When hexagonal HfNiGa (space group P-62m) is calculated with r²SCAN, the width of the hyperbolic energy window is 0.47 eV, the chroma is 1, the perceptual lightness L* is 79, the CIELAB a* is -1, the b* is 1 and the smallest eigenvalue of the plasma frequency tensor is 0.80 eV. We ran r2SCAN+rVV10 on cubic Fe7Co (space group Im-3m) and found that its width of the hyperbolic energy window is 0.00 eV, its chroma is 1, its perceptual lightness L* is 77, its CIELAB a* is 1, its b* is 0.0 and its smallest eigenvalue of the plasma frequency tensor is 6.21 eV. We ran r²SCAN on half-Heusler NiZnSb and found that its width of the hyperbolic energy window is 0.00 eV, its chroma is 17, its perceptual lightness L* is 71, its CIELAB a* is 3, its b* is -17 and its smallest eigenvalue of the plasma frequency tensor is 6.77 eV. We ran r²SCAN on rhombohedral MgZr4C3 (space group R-3m) and found that its width of the hyperbolic energy window is 0.00 eV, its chroma is 2, its perceptual lightness L* is 75.3, its CIELAB a* is -1, its b* is -2 and its smallest eigenvalue of the plasma frequency tensor is 2.15 eV. We ran r²SCAN on tetragonal HfTaC2 (space group I4_1/amd) and found that its width of the hyperbolic energy window is 0.00 eV, its chroma is 11, its perceptual lightness L* is 58, its CIELAB a* is 10, its b* is -5 and its smallest eigenvalue of the plasma frequency tensor is 5.18 eV. We ran r²SCAN on B2 zirconium cobalt and found that its width of the hyperbolic energy window is 0.00 eV, its chroma is 5, its perceptual lightness L* is 73.2, its CIELAB a* is 1, its b* is -5 and its smallest eigenvalue of the plasma frequency tensor is 5.13 eV. When orthorhombic ThRh2In2 (space group Cmc2_1) is calculated with r²SCAN, the width of the hyperbolic energy window is 0.00 eV, the chroma is 4, the perceptual lightness L* is 80, the CIELAB a* is 0.00, the b* is 4 and the smallest eigenvalue of the plasma frequency tensor is 2.53 eV. We ran r²SCAN on tetragonal ThMn4Al8 (space group I4/mmm) and found that its width of the hyperbolic energy window is 0.00 eV, its chroma is 0.0, its perceptual lightness L* is 79, its CIELAB a* is 0.00, its b* is 0.0 and its smallest eigenvalue of the plasma frequency tensor is 2.44 eV.